Computed values

Compound & Case & Method & Wiberg bond index of the Ta–O bond to the leaving group & IAO net charge q(Ta) of the central atom [e] & net atomic charge of the leaving O from IAO population analysis [e] & Wiberg index for the partially formed Ta-O bond \\
\hline
2nd TS of Ta-O scission in Ta$_2$O$_5$ wet etching (etchant H$_3$PO$_4$, water solvent, cluster model TaO(OH)$_2$-OTaO(OH)$_2$) & no further explicit waters, etchant at 1 mol/L, a path on which the metal first binds the new group; at this point: Ta-O forms & ωB97M-V/SMD//B3LYP-D4 & 0.78 & 2.04 & -0.81 & 0.07 \\